Within r2SCAN+rVV10, ReSnS₄ (#12) (at 2 GPa) (remark: doubtful: the run may have ended in a false, metastable or unconverged electronic or spin state) is found to have a maximum first-shell bond length around rhenium of 2.416 angstrom and a (V − V_0)/V_0 of -8.052 %.